rhombohedral BiSb7Te12 (R3m), +2% biaxial strain in the (0001) plane by PBE+D3(BJ) -> energy relative to the unstrained cell 5.269 meV/atom, mean in-plane stress, positive in tension 1.311 GPa
rhombohedral NbTaLi2O6 (R3), +2.25% biaxial strain in the (10-10) plane, other dimensions held by PBEsol -> energy relative to the unstrained cell 5.519 meV/atom, mean in-plane stress, positive in tension 3.841 GPa
hcp Li (P63/mmc), +2% uniaxial strain along [11-20], other dimensions held by MEAM (force field) -> energy relative to the unstrained cell 0.519 meV/atom, uniaxial stress, positive in tension 0.380 GPa
LaLuSi2O7 (C2), +2.25% shear strain between [100] and [010] by PBE -> energy relative to the unstrained cell 0.894 meV/atom, shear stress 0.922 GPa
Ti2GeSi3 (C222), +0.75% uniaxial strain along [001] by r2SCAN -> energy relative to the unstrained cell 0.876 meV/atom, uniaxial stress, positive in tension 2.743 GPa
orthorhombic VTiHf2N4 (Cmmm), +2% biaxial strain in the (001) plane, other dimensions held by MACE-MPA-0 (machine-learned potential) -> energy relative to the unstrained cell 14.68 meV/atom, mean in-plane stress, positive in tension 10.56 GPa
hexagonal ordered Sn0.5Si0.5C (P6_3mc), -2.4% biaxial strain in the (0001) plane by PET-OMAD-S+D3(BJ) (machine-learned potential) -> energy relative to the unstrained cell 18.81 meV/atom, mean in-plane stress, positive in tension -10.37 GPa
Pb2TiSnO6 (Pmm2), -0.75% biaxial strain in the (001) plane by SevenNet-l3i5 (machine-learned potential) -> energy relative to the unstrained cell 0.600 meV/atom, mean in-plane stress, positive in tension -0.678 GPa
WS3 (Pm-3m), -2.4% biaxial strain in the (111) plane by optB88-vdW (remark: doubtful) -> energy relative to the unstrained cell 10.55 meV/atom
plumbous oxide, freestanding sheet, +1% biaxial strain in its plane by PBE -> energy relative to the unstrained cell 1.150 meV/atom, mean in-plane stress, positive in tension 0.512 N/m
HfSnS2Se2 (P3m1), +3% biaxial strain in the (0001) plane, other dimensions held by PET-OMat-S+D3(BJ) (machine-learned potential) -> energy relative to the unstrained cell 19.52 meV/atom, mean in-plane stress, positive in tension 4.071 GPa
GaAlInB5N8 (Pm), -0.75% biaxial strain in the (001) plane by PET-OMAD-S (machine-learned potential) -> energy relative to the unstrained cell 1.018 meV/atom, mean in-plane stress, positive in tension -2.604 GPa
tetragonal ordered Sn0.2Si0.8C (I-4m2), +3% biaxial strain in the (100) plane by GFN1-xTB (tight binding) -> energy relative to the unstrained cell 27.55 meV/atom, mean in-plane stress, positive in tension 12.06 GPa
FeCo3Ni (Cm), -2.25% biaxial strain in the (001) plane, other dimensions held by PET-OMat-S (machine-learned potential) -> energy relative to the unstrained cell 10.48 meV/atom, mean in-plane stress, positive in tension -4.151 GPa
hexagonal Pb2W (P6_222), +1% biaxial strain in the (0001) plane by PET-MAD-S 1.6 (machine-learned potential) -> energy relative to the unstrained cell 2.112 meV/atom, mean in-plane stress, positive in tension 1.479 GPa
In5P4Sb (R3m), -2% biaxial strain in the (0001) plane by PET-OMat-S (machine-learned potential) -> energy relative to the unstrained cell 7.684 meV/atom, mean in-plane stress, positive in tension -2.227 GPa